First-principles data

Calculations on tetragonal ZnSc2GeN4 (space group I-42m) with MACE-MPA-0+D3(BJ) (machine-learned potential) yield a formation energy of -0.97 eV per atom.
Calculations on hexagonal Pt2Si3 (platinum silicide) (space group P63/mmc) (at 4 GPa) with TASK yield a density of states within about 0.2 eV of the Fermi level of 0.211 states/eV per atom.
With HSE06+D3, we obtain for monoclinic C8H2Cl4O4 (space group C2/m) (at 1.5 GPa) (remark: doubtful: two programs disagree under rVV10) a hole mass (harmonic mean over directions) of 4.009 m_e.
With r2SCAN+D3(BJ), we obtain for trigonal Al3P2As (space group P3m1) a theoretical band gap of 1.68 eV.